First-principles data

| Formula | Symmetry | Theory | Remark | Alloy formation enthalpy from the Cmc21 parent compounds Sr₂Nb₂O₇ and Sr₂Sb₂O₇ [meV per atom] |
|---|---|---|---|---|
| NbSr₄Sb₃O₁₄ | Cm | LAK | doubtful: it includes the strain energy of another functional's geometry | -6.321 |
| Nb₃Sr₄SbO₁₄ | Cm | PBEsol0 | doubtful: it includes the strain energy of another functional's geometry | -5.481 |